Computed values

With PBEsol ΔSCF on r2SCAN+rVV10 geometries, we obtain for a surface Co atom (bonded to 7 Si, and to Cl and Mo of the adsorbate; 0.4 Å below the adsorbate-free surface's top heavy atom) beside reacted MoCl5 (split into Cl3Mo (on Co and Si), Cl (on Co and Si) and Cl (on Si)) on CoSi2(111) without adsorbates, its outer trilayer consisting of one Co plane between two Si planes (0.91 nm⁻² coverage) (remark: its lab check passed, but had no case like this; its calibration, in a metal, may not carry over; other products may be lower) a core-level Co 2p3/2 binding energy (from the Fermi level, calibrated to one measured line) of 778.45 eV. With r2SCAN ΔSCF on r2SCAN+rVV10 geometries, we obtain for a surface Co atom (bonded to 9 Co, and to S of the adsorbate; 0.1 Å above the adsorbate-free surface's top heavy atom; one of 2 alike) beside intact adsorbed MeSH on clean (0001) surface of cobalt (1.19 nm⁻² coverage) (remark: its lab check passed, but had no case like this; its calibration, in a metal, may not carry over; at best metastable, as a reacted form is lower; about the mean of a spin-split line) a core-level Co 2p3/2 binding energy (from the Fermi level, calibrated to one measured line) of 778.34 eV.